DFT results

NaYbSiO4 (space group Pnma) / DFT-r2SCAN / energy to release solid SiO₂: 0.99 eV per formula unit of SiO₂
monoclinic Ra₂SiO₄ (space group C2/c) / DFT-r2SCAN (remark: the crystal is unstable) / energy to release solid SiO₂: 1.37 eV per formula unit of SiO₂